First-principles data

Compound	Space group	Case	Theory	Remark	Result
Fr4AuCl3	Cmmm	neutral Cl-on-Au antisite, 32-atom cell	HSE06 hybrid DFT	-	theoretical largest E_g near the Fermi energy 3.849 eV; theoretical energy gap between occupied and unoccupied states 3.849 eV
Fr2 Pd3 Te4 (110)	Fmmm	slab thickness = 11.9 Å	HSE06 hybrid DFT	-	VBM depth below vacuum 3.47 eV
Ta2 W1	-	slab cut parallel to the (001) plane, around 10 angstroms thick, outermost tantalum swapped out for vanadium	DFT (PBEsol)	-	average nearest-neighbour interatomic distance 2.674 Å; geometric thickness (center to center of the outermost atoms) 7.526 Å; minimum distance d_min from a substitution site to any atom in the rest of the slab 2.616 Å
Hf3TiAs4	P3m1	Nb substituting for Ti, 1 in 4	r2SCAN meta-GGA	-	substitutional energy 1.03 eV
Ag2 Pt1 Y1	I4/mmm	substitutional Mg on the Ag site, site fraction 1/18	HSE06 hybrid DFT	-	density of states within about 0.4 eV of the Fermi energy 0.258 states/eV per atom
S8 Ta5	C2/m	freestanding sheet, 1-layer-thick film	r²SCAN-L	doubtful: it includes the strain energy of another functional's geometry	E_form -1.15 eV atom⁻¹
Ba1 Si6	Cmcm	substitutional In on the Si site (site 2 of 3), site fraction 1/36	v2-sregTM	-	density of states within about 0.4 eV of the Fermi energy 0.319 states/eV per atom
Co1 Hf1 Si1	P4/nmm	-	SevenNet-l3i5 (machine-learned potential)	-	C44 57.50 GPa; ν_VRH 0.356; v_L (polycrystal) 5.268 km/s; aggregate shear-wave velocity V_S 2.491 km/s; Debye temperature from elastic constants 338.8 K
Ca1 O4 Sn2	Imma	substitutional Sb on the Sn site (6-fold site), site fraction 1/8	PBEsol+D3(BJ)	-	substitutional energy 1.79 eV
Sc7 Y3	C2/m	-	DFT-LDA	-	density of states within about 0.2 eV of the Fermi energy 1.884 states/eV per atom
Ge1 Hf1 Y1	P4/nmm	neutral missing Hf atom, 24-atom supercell	HSE12s	-	density of states within about 0.4 eV of the Fermi energy 0.646 states/eV per atom
Ag2 Au6 In1 (010)	C2/m	slab thickness = 4.2 Å	DFT (PBEsol)	-	γ_surf 1.07 J/m²
La1 Pd1 Ru1 Y1	F4̄3m	-	MACE-MPA-0 (machine-learned potential)	-	v_L (polycrystal) 3.668 km/s; aggregate shear-wave velocity V_S 1.576 km/s; Debye temperature from elastic constants 188.9 K
Ga1 Ni1 Ru1 V1 (100)	I4̄m2	slab thickness = 5.7 Å	DFT-LDA	-	density of states within about 0.2 eV of the Fermi energy 0.958 states/eV per atom
cotunnite PbCl₂ (001)	-	slab thickness = 10.0 Å	r2SCAN meta-GGA	-	VBM depth below vacuum 7.43 eV
Au2 Cu4 Pt1	I4/mmm	-	WC	-	density of states within about 0.4 eV of the Fermi energy 0.323 states/eV per atom
Cd5 Mg1 S4 Te2	Cm	substitutional Cu on the Cd site (site 3 of 5), site fraction 1/15	PET-OMAD-S (machine-learned potential)	-	substitutional energy 0.94 eV
Ag2 Bi1 Cl6 Li1	R3	neutral antisite Bi on the Ag sublattice (site 2 of 2), 30-atom supercell	r2SCAN meta-GGA	-	average outward displacement of the defect's nearest neighbors 0.050 Å; maximum atomic displacement in the host lattice 1.112 Å
edgarite (Nb₃FeS₆)	P6₃22	neutral interstitial H atom, 40-atom supercell	r2SCAN meta-GGA	doubtful: the cells may be in different spin or electronic states, so their differences needn't come from the stated change	density of states within about 0.4 eV of the Fermi energy 0.357 states/eV per atom; near-E_F spin polarization 6.27 %; net μ_spin per cell 14.51 μB; highest spin moment of any atom 3.160 μB
Ag3 Ca4 Rh1	R3̄m	substitutional Fe on the Rh site, site fraction 1/4	SevenNet-0 (machine-learned potential)	-	substitutional energy 2.17 eV
Co3 Mn1 Se4	P4̄3m	-	r2SCAN meta-GGA	-	unit-cell edge length a 5.619 Å
Sr4RuGaO8	Cmmm	neutral Sr vacancy (site 2 of 2), 28-atom cell, from the pure elements	r²SCAN+D3(BJ)-ATM	not the ground state	energy of formation 8.35 eV
Cu1 Ni2 Zn5	I4/mmm	substitutional Pd on the Cu site, site fraction 1/4	r2SCAN meta-GGA	-	density of states within about 0.4 eV of the Fermi energy 0.390 states/eV per atom
ScZrTaO6	P42nm	(100) surface, 9.6 Å film	SevenNet-l3i5 (machine-learned potential)	-	γ_surf 1.04 J/m²
ScCl2Br	C2/m	-	optB88-vdW	-	volume 26.2 Å³ per atom
La3 Sc1 Te6 Y2	P1̄	substitutional I on the Te site (next to 3 La, 1 Sc and 2 Y), site fraction 1/18	r2SCAN meta-GGA	-	substitutional energy 1.26 eV
Ni2 Se1 Te1 Y7	Imm2	-	r2SCAN meta-GGA	-	E_form -0.83 eV atom⁻¹
Cu1 Ga1 Se3 Zn1 (010)	Cm	slab thickness = 7.9 Å	MS1	doubtful: it includes the strain energy of another functional's geometry	γ_surf 0.32 J/m²
Ca1 La2 Pt2	P4/mbm	neutral missing Pt atom, pure-element reservoirs, 30-atom supercell	DFT (PBEsol)	-	energy of formation 2.43 eV
O15 Sr5 Ta4	P3̄m1	-	HSE06+BSE	-	exciton binding energy (lowest direct state) 0.520 eV; refractive index n at 589 nm with electron-hole interaction 2.182
S1 Se1 Te1 Zn3	Imm2	-	r2SCAN meta-GGA	-	unit-cell edge length a 4.061 Å; cell length b 4.062 Å; lattice constant c 17.05 Å; volumetric mass density 5.134 g cm⁻³; average nearest-neighbour interatomic distance 2.445 Å; minimum nearest-neighbour distance 2.381 Å
Li6 Nb1 O8 Ta1	Pm	-	DFT (PBEsol)	-	compression modulus 54 GPa